Calculated properties

Crystal, Symmetry, Theory, Formation energy [eV per atom]
orthorhombic perovskite CeLuO₃, -, r²SCAN+U, -3.86
La2Pd2Al, Immm, r²SCAN, -0.82
Rb₃AsO₃, No. 198, r²SCAN, -1.68
TlAg₃Br₆Cl₂, No. 12, r²SCAN+rVV10, -0.47
Hf₃GeB, No. 63, r²SCAN, -0.68
SnOF2, P21, r²SCAN, -2.23
PdAu₂Sn₄, No. 12, r²SCAN, -0.23
La₂MgMnSe₅, No. 36, r²SCAN, -1.82
La₄GaTeSe₂, No. 10, r²SCAN+rVV10, -1.75
Cs3In2P3, P21/m, r²SCAN+rVV10, -0.56
RbTe₂O₆, No. 227, r²SCAN, -1.26
ScIn₂Sn, No. 123, r²SCAN, -0.34
PbTe₂, No. 140, r²SCAN+rVV10, -0.28
Rb₂Cu(CO₃)₂, No. 43, r²SCAN+U, -1.68
Y₂Sc₂C, No. 164, r²SCAN, -0.27
CrRuIr₂, No. 25, r²SCAN, -0.18